Calculated properties

alpha-quartz SiO<sub>2</sub>, P<sub>Si</sub>–V<sub>O</sub>, charge +1, atom: Si with 3 O at 1.59 to 1.61 Å and 1 P at 2.42 Å, 1.2 Å from the defect / HSE06 ΔSCF on r2SCAN geometries (remark: such values missed their lab check; the frozen core may make Si's shifts 10 to 20% too large) / core-level Si 2p binding-energy shift (relative to the perfect crystal) 1.19 eV
beta-Ga<sub>2</sub>O<sub>3</sub> (C2/m), Li<sub>Ga</sub>–V<sub>O</sub>, ground-state configuration in each charge state / HSE (remark: not checked against measurements) / relaxation volume (charge +2, Fermi level at the valence band top) 5.4 Å³ / relaxation volume (charge +2, Fermi level at the conduction band bottom) 20.2 Å³
Ge-H cleavage by HF(aq) in GeF<sub>3</sub>-H, associative pathway, 3 additional explicit waters, etchant concentration 1 mol/L / ωB97M-V/C-PCM//B3LYP-D4 (remark: this method missed its lab check; no saddle was found, so a constrained structure stands in for it) / Gibbs energy of the first transition state relative to the separated reactants (Ge-O forms, 25 °C) 35.1 kJ/mol
hydroxylated bixbyite In2O3(111), with 3.4 bridging OH per nm², after replacing 2.3 OH per nm² by F, 1.78 nm² cell / rev-vdW-DF2//r2SCAN+rVV10 / shift of the vacuum level from the unmodified surface (against the potential deep in the slab) 1.01 eV
gas-phase dissociative electron attachment e⁻ + SiCl(OMe)3 → Si(OMe)3 + Cl⁻ / r2SCAN-D4//ωB97X-D3(BJ) (remark: not checked against measurements) / thermochemical threshold energy at 0 K 1.46 eV
surface reaction HCOOH* + Cl* ⟶ HCOO* + HCl* on the Ru(0001) slab / harmonic transition-state theory on optB88-vdW//rev-vdW-DF2 (remark: the same calculation in rev-vdW-DF2 missed its lab check on barriers) / log10 of the forward rate constant in s⁻¹ (200 °C, per site at unit coverages) 3.7 / log10 of the forward rate constant in s⁻¹ (300 °C, per site at unit coverages) 5.2 / log10 of the forward rate constant in s⁻¹ (400 °C, per site at unit coverages) 6.3 / log10 of the backward rate constant in s⁻¹ (300 °C, per site at unit coverages) 11.1
Ti at the coincidence interface of Rh(111) with Ti-terminated TiN(111), most stable site, one solute atom per 1.00 nm², matched at 16:13 surface cells, rotated by 13.9°, TiN strained by -0.4% and -0.4% / r²SCAN (remark: an idealized interface, with no sites tried inside the TiN) / shortest Ti-Rh distance from the solute 2.65 Å / Bader charge of the Ti solute 1.54 e / Hirshfeld magnetic moment of the Ti solute 0.00 μB / Voronoi volume of the Ti solute 13.8 Å³
the gas-phase dissociation TaO2I → TaO2 + I / PBE0-D3(BJ)//ωB97X-D3(BJ) (remark: not checked against measurements) / bond dissociation energy at 0 K 3.18 eV
amorphous InGaZnO4 of low density (5.24 g/cm³), H atom (neighbours Ga at 1.55 Å (which has 4 O); nearest O at 2.57 and 2.61 Å) at interstitial H (charge -1; as H on metal; nearest metals Ga at 1.5 Å, Zn at 2.7 Å, Ga at 2.8 Å, Ga at 3.0 Å and In at 3.0 Å) / r²SCAN (remark: such values missed their lab check, which had only other elements; a learned potential made the glass; usually not the lowest form at this charge) / quadrupole coupling C_Q of ²H 0.076 MHz / field-gradient asymmetry η 0.08
Si-I, point defect Cu<sub>Si</sub>, charge +1, spin 1, about C3v symmetry, nucleus: Si with 3 Si at 2.34 to 2.38 Å and 1 Cu at 2.35 Å, 2.35 Å from the atom with the most spin, mean of 3 alike / HSE (remark: the ground state is unsure) / net spin on the atom (in its Voronoi cell) 0.254 electrons / net s spin on the atom (in its PAW sphere) 0.014 electrons / net p spin on the atom (in its PAW sphere) 0.101 electrons / net d spin on the atom (in its PAW sphere) 0.004 electrons
cubic HfC (Fm-3m), 1/2[1-10](110) slip / LDA on r2SCAN geometries (remark: not checked against measurements) / unstable stacking fault energy (relaxed only along the normal) 2606 mJ/m²
amorphous phase of In-Ga-Zn-O with 2:1:1 cation stoichiometry, O atom (bonded to 1 In, 1 Ga and 1 Zn; to 2 In, 1 Ga and 1 Zn without the defect; 2.73 Å from the defect) at an O vacancy holding one H (charge +1; as H on metal; the missing O was bonded to 2 In and 1 Ga; nearest metals In at 2.1 Å, In at 2.4 Å, Zn at 2.6 Å, Ga at 2.7 Å and Zn at 3.1 Å) / r²SCAN (remark: not checked against measurements; a learned potential made the glass; without the cell's charged background, about 0.2 eV higher per unit of positive charge; with the core hole its sign may differ) / initial-state O 1s binding-energy shift (relative to its element's mean in the defect-free film) 0.51 eV / initial-state O 1s binding-energy shift (relative to the same atom without the defect) -0.03 eV
dissociation of adsorbed SiH<sub>2</sub>Cl into adsorbed SiH<sub>2</sub> and Cl on Mo/Si-terminated tetragonal MoSi<sub>2</sub>(110) / optB88-vdW//rev-vdW-DF2 (remark: the same calculation in rev-vdW-DF2 missed its lab check) / activation barrier from the adsorbed reactant 0.11 eV
slab model of the orthorhombic Pca21 Hf<sub>0.5</sub>Zr<sub>0.5</sub>O<sub>2</sub> (011) surface (free-standing, 8 cation layers), unpassivated surfaces, lateral cell optimized, polar direction c, Hf and Zr ordered in alternate layers, areas and face polarities refer to the film as cut / r2SCAN+rVV10 (remark: not checked against measurements; the film left that phase as it relaxed, and what it became depends on the search) / mean bond length in cation layer 7 (counted from the polarization's positive face) 2.137 Å / mean bond length in cation layer 8 (counted from the polarization's positive face) 2.108 Å
RuHCl<sub>2</sub>⁺ formation from gas-phase RuH<sub>2</sub>Cl<sub>2</sub> (e⁻ + RuH<sub>2</sub>Cl<sub>2</sub> → RuHCl<sub>2</sub>⁺ + H + 2e⁻) / ωB97M-V//ωB97X-D3(BJ) (remark: not checked against measurements) / thermochemical threshold energy at 0 K 12.14 eV
added Al atom in a-Ni<sub>60</sub>Nb<sub>40</sub>, starting positions at the largest voids, after relaxation, mean over sites / r²SCAN (remark: not checked against measurements; a learned potential made the glass) / solution energy (against bulk Al) -0.39 eV / solution energy at the easiest hop's saddle (against bulk Al) 1.21 eV